La2HgS4 [C2/m]
functional: r2SCAN's bands fitted to HSE06's (with spin-orbit coupling)
band gap of the bands used, in HSE06 with spin-orbit coupling: 3.12 eV

Cu2GeTeSe2 [Cmc21]
functional: HSE06+D3
remark: with a line 80% as strong at 267 cm⁻¹
frequency of the strongest infrared line in HSE06: 304 cm⁻¹

NaAlTi₃O₈ [Cm]
functional: r²SCAN
bulk modulus: 194 GPa

CdInAsS [R3m]
functional: r2SCAN+rVV10
lattice thermal conductivity in its best direction at 300 K by the Boltzmann equation in r2SCAN: 12.88 W/(m K)

ordered Hg₀.₅Zn₀.₅Se₀.₅S₀.₅ [R3m]
functional: r2SCAN's bands fitted to HSE06's (with spin-orbit coupling)
band gap of the bands used, in HSE06 with spin-orbit coupling: 1.18 eV

Ba3WN4 [Pbca]
functional: HSEsol
net magnetic moment: 0.00 μB per atom

YAlSe₃ [Pm]
functional: Boltzmann equation in r2SCAN
share of the lattice thermal conductivity that is tunnelling between modes at 300 K by the Boltzmann equation in r2SCAN: 7.65 %
ratio of the best direction's lattice thermal conductivity to the worst's at 300 K by the Boltzmann equation in r2SCAN: 4.39
lattice thermal conductivity in its worst direction at 300 K by the Boltzmann equation in r2SCAN: 0.65 W/(m K)
mean width of the phonons, as a share of their frequency, at 300 K by the Boltzmann equation in r2SCAN: 2.96 %
mean lattice thermal conductivity at 300 K by the Boltzmann equation in r2SCAN: 1.54 W/(m K)
mean lattice thermal conductivity in r2SCAN at 300 K in grains of 20 nm: 0.982 W/(m K)

Li₇W₅O₁₆ [P1]
functional: HSE06, on the structure from r2SCAN+U+rVV10, of the electrons alone, at long wavelengths
refractive index: 2.094
birefringence: 0.328

Sm₃MgMn₄Si₄ [P4mm]
functional: r²SCAN
volume: 19.5 Å³ per atom

Ga2SiSe [I-42d]
functional: HSE06
calculated least direct gap: 1.86 eV

SrCu(SeO3)2 [C2/c]
functional: r2SCAN+U
bulk modulus: 51 GPa

Pt₅Au₄ [I4/mmm], (110) surface
functional: r²SCAN
work function: 5.50 eV